Q: What does r²SCAN+rVV10 with HSE06 band edges give for MoSeTe on PtSe2?
A: The CBO (MoSeTe − PtSe2) is 0.551 eV.

Task: estimate the r²SCAN+rVV10 result for Pnma Pt2Ge3(100)/P6_3/mmc MoTe2(0001).
Answer: shortest nearest-neighbor distance across the interface 2.75 Å and interface dipole barrier 0.14 eV

Q: What does r²SCAN+rVV10 give for the Pt3Sn(111)–HfO2(001) (tetragonal zirconia type) interface?
A: The equilibrium interface separation deq is 2.09 Å.

Q: What does HSE06 with spin–orbit coupling give for Zn0.4375Cd0.5625Se0.75Te0.25/InP on InP(110)?
A: The VBO (Zn0.4375Cd0.5625Se0.75Te0.25 − InP) is -0.001 eV, the computed Eg(Zn0.4375Cd0.5625Se0.75Te0.25) is 1.419 eV and the computed Eg(InP) is 1.384 eV.

Task: estimate the r²SCAN with HSE06 band edges result for a largely disordered RhTi gate on amorphous ZrO2 (remark: a learned potential made the glass; doubtful).
Answer: hole Schottky barrier 4.088 eV

Task: estimate the r2SCAN result for a crystalline Ti3VN4 gate on amorphous HfO2, interfacial oxygen 4.5 nm⁻² (remark: a learned potential made the glass; this method failed its lab check).
Answer: eWF 5.128 eV

Q: What does r²SCAN+rVV10 give for Pnnm CrB4(001) on F-43m BP(110)?
A: The shortest nearest-neighbor distance across the interface is 1.76 Å and the interface dipole barrier is -0.76 eV.

Q: What does r²SCAN with HSE06 band edges give for Sc5Pb3 on Ge(001) (remark: this method failed its lab check)?
A: The electron Schottky barrier is 0.23 eV and the hole Schottky barrier is 0.43 eV.

Q: What does r²SCAN+rVV10 give for P4mm BaTiO3(100) (distorted by relaxation)/Pnma SrRuO3(010) (remark: carriers leaked into the film; this method missed its lab check)?
A: The clamped-ion relative permittivity of the film in the thickness direction is 5.77.

Q: What does r2SCAN give for NbC on a diamond(110) substrate?
A: The interface energy E_int is 4.48 J m-2.

Task: estimate the r²SCAN+rVV10 with HSE06 band edges result for a film of I-42d CuAlTe2(001) on F-43m GaSb(100), lattice match 2 (remark: not checked against measurements).
Answer: VBO (CuAlTe2 − GaSb) -0.39 eV and CBO (CuAlTe2 − GaSb) 1.11 eV

Task: estimate the r2SCAN result for La on an O-terminated diamond(001) substrate.
Answer: interface energy E_int -6.48 J m-2